Computed values

* La3BiO6 (space group #148), interstitial Au (Au_i): r²SCAN, against HSE06's band edges donor CTL below the CB minimum 2.02 eV, ionisation energy of the defect's deepest level with respect to the closer band edge 1.86 eV, acceptor CTL w.r.t. VBM 1.86 eV
* NdCu4Al8 (space group #139): r2SCAN cell volume per atom 15.2 Å³ per atom